Calculated properties

La₂YAl₃O₉ [Cmmm], +3.6% biaxial strain in the (001) plane, other dimensions held by DFT-PBE → strain energy Es 35.25 meV per atom, average in-plane normal stress (+ tensile, − compressive) 13.63 GPa
Pb₃ZnS₄ [R-3m], at 2 GPa by MACE-MPA-0+D3(BJ) (machine-learned potential) → volume per atom 22.5 A^3/atom